1. SnIrPa in F-43m, no. 216: r²SCAN mean Bader charge (Pa) 1.71 e, mean Bader charge (Ir) -1.75 e, mean Bader charge (Sn) 0.04 e
2. PdMn2Tl3Cl9 in P-3m1, no. 164: r²SCAN+U+rVV10 mean Bader charge (Tl) 0.81 e, mean Bader charge (Mn) 1.47 e, mean Bader charge (Pd) 0.85 e, mean Bader charge (Cl) -0.69 e
3. K2Ag2TiTe4 in C222: r²SCAN+rVV10 mean Bader charge (K) 0.82 e, mean Bader charge (Ag) 0.03 e, mean Bader charge (Ti) 1.47 e, mean Bader charge (Te) -0.80 e
4. EuTeO3Cl in Pnma, no. 62: r²SCAN mean Bader charge (Eu) 2.16 e, mean Bader charge (Te) 2.37 e, mean Bader charge (Cl) -0.76 e, mean Bader charge (O) -1.26 e
5. Ga9Zr2Y in P4/mmm, no. 123: r²SCAN mean Bader charge (Y) 1.46 e, mean Bader charge (Zr) 1.30 e, mean Bader charge (Ga) -0.45 e
6. Cu2Pd6Fe in C2/m, no. 12: r²SCAN mean Bader charge (Fe) 0.83 e, mean Bader charge (Pd) -0.21 e, mean Bader charge (Cu) 0.22 e
7. TaNb4C4 in I4/m: r²SCAN mean Bader charge (Ta) 1.20 e, mean Bader charge (Nb) 1.60 e, mean Bader charge (C) -1.90 e
8. Mg5La6Sb in Cmmm, no. 65: r²SCAN mean Bader charge (La) 0.79 e, mean Bader charge (Mg) -0.57 e, mean Bader charge (Sb) -1.89 e
9. Cs3CuF7 in P4/mbm: r²SCAN mean Bader charge (Cs) 0.93 e, mean Bader charge (Cu) 1.80 e, mean Bader charge (F) -0.66 e
10. CaCoRhGe2 in I-4m2: r²SCAN mean Bader charge (Ca) 1.41 e, mean Bader charge (Co) -0.12 e, mean Bader charge (Rh) -0.75 e, mean Bader charge (Ge) -0.27 e
11. ZnPd5Ca6 in Immm, no. 71: r²SCAN mean Bader charge (Ca) 1.33 e, mean Bader charge (Pd) -1.43 e, mean Bader charge (Zn) -0.82 e
12. Ga3CuCa2 in Cm, no. 8: r²SCAN mean Bader charge (Ca) 1.35 e, mean Bader charge (Cu) -0.69 e, mean Bader charge (Ga) -0.67 e
13. BeTlKBr4 in P21/m, no. 11: r²SCAN+rVV10 mean Bader charge (K) 0.85 e, mean Bader charge (Tl) 0.73 e, mean Bader charge (Be) 1.68 e, mean Bader charge (Br) -0.82 e
14. Ca2PtB10 in Pbam: r²SCAN mean Bader charge (Ca) 1.53 e, mean Bader charge (Pt) -0.70 e, mean Bader charge (B) -0.24 e
15. K2CrF8 in C2/m: r²SCAN mean Bader charge (K) 0.92 e, mean Bader charge (Cr) 2.49 e, mean Bader charge (F) -0.54 e
16. W2MnYO8 in P1, no. 1: r²SCAN+U mean Bader charge (Y) 2.32 e, mean Bader charge (Mn) 1.56 e, mean Bader charge (W) 3.00 e, mean Bader charge (O) -1.23 e
17. Cr3Ba5O12F in P63, no. 173: r²SCAN+U mean Bader charge (Ba) 1.65 e, mean Bader charge (Cr) 2.06 e, mean Bader charge (O) -1.13 e, mean Bader charge (F) -0.86 e
18. SrPdAl3 in Pnma: r²SCAN mean Bader charge (Sr) 1.25 e, mean Bader charge (Pd) -3.32 e, mean Bader charge (Al) 0.69 e
19. Fe3Ca3SbSi2O14 in P321, no. 150: r²SCAN+U mean Bader charge (Ca) 1.67 e, mean Bader charge (Fe) 1.90 e, mean Bader charge (Sb) 3.06 e, mean Bader charge (Si) 3.30 e, mean Bader charge (O) -1.45 e
20. Zn2CaSrSi2 in P-3m1, no. 164: r²SCAN mean Bader charge (Sr) 1.39 e, mean Bader charge (Ca) 1.42 e, mean Bader charge (Zn) -0.22 e, mean Bader charge (Si) -1.18 e
21. PtNi in C2/m, no. 12: r²SCAN mean Bader charge (Ni) 0.37 e, mean Bader charge (Pt) -0.37 e
22. Heusler AlTiPd2 in Fm-3m, no. 225: r²SCAN mean Bader charge (Pd) -1.51 e, mean Bader charge (Ti) 1.53 e, mean Bader charge (Al) 1.49 e
23. CuPdSnS4 in Imma: r²SCAN mean Bader charge (Cu) 0.60 e, mean Bader charge (Pd) 0.54 e, mean Bader charge (Sn) 1.67 e, mean Bader charge (S) -0.70 e
24. CaCrC2O6 in P-1, no. 2: r²SCAN+U mean Bader charge (Ca) 1.67 e, mean Bader charge (Cr) 1.56 e, mean Bader charge (C) 2.37 e, mean Bader charge (O) -1.33 e
25. Cr2ScLiO8 in I-4m2, no. 119: r²SCAN mean Bader charge (Li) 0.93 e, mean Bader charge (Sc) 2.18 e, mean Bader charge (Cr) 2.20 e, mean Bader charge (O) -0.94 e
26. La4PSe3 in Cmmm, no. 65: r²SCAN+rVV10 mean Bader charge (La) 1.59 e, mean Bader charge (P) -1.92 e, mean Bader charge (Se) -1.47 e
27. Nb3HfS6 in P6322, no. 182: r²SCAN mean Bader charge (Hf) 2.01 e, mean Bader charge (Nb) 1.48 e, mean Bader charge (S) -1.08 e
28. Cs4Re6Se13 in C2/c: r²SCAN+rVV10 mean Bader charge (Cs) 0.80 e, mean Bader charge (Re) 0.75 e, mean Bader charge (Se) -0.59 e
29. ω-Fe in P6/mmm: r²SCAN mean Bader charge (Fe) 0.00 e
30. Zn3Au2NiZr3 in P-62m, no. 189: r²SCAN mean Bader charge (Zr) 1.68 e, mean Bader charge (Ni) -0.95 e, mean Bader charge (Au) -1.83 e, mean Bader charge (Zn) -0.15 e
31. Ti4Cr2O11 in P-1, no. 2: r²SCAN+U mean Bader charge (Cr) 1.88 e, mean Bader charge (Ti) 2.41 e, mean Bader charge (O) -1.22 e
32. VMn3S6 in R3, no. 146: r²SCAN mean Bader charge (Mn) 1.34 e, mean Bader charge (V) 1.53 e, mean Bader charge (S) -0.93 e